Compound & Symmetry & Method & Result \\
\hline
KAg$_2$BiF$_8$ & No. 2 & r2SCAN & formation energy -2.01 eV per atom \\
Gd$_3$ReO$_7$ & No. 63 & r2SCAN shifted to the HSE06 gap & theoretical onset above band gap 0.11 eV; onset of direct absorption at 10 per μm 2.81 eV; direct absorption at 589 nm 1.0 per μm; efficiency of an ideal solar cell 0.5 μm thick by direct absorption 19.9 % \\
BaPt$_2$Ge$_2$ & No. 15 & r2SCAN & electrons per atom (filled shells, Ge 4p) 3.0; band centre from the Fermi level (filled shells, Ge 4p) -3.63 eV \\
Co$_2$PuCl$_8$ & No. 2 & r2SCAN+U+rVV10 & magnetisation 0.19 T \\